crystal & symmetry & method & remark & formation energy from the elements [eV per atom] \\
\hline
LuGaAl2O6 & R3 & GGA-PBE & - & -2.78 \\
LaGeAs & I-4m2 & LDA & - & -0.82 \\
W2MoSe9 & Cmmm & GGA-PBE & doubtful: it includes the strain energy of another functional's geometry & 0.15 \\
Hf2AlB2 & Cmmm & GGA-PBEsol & - & -0.74 \\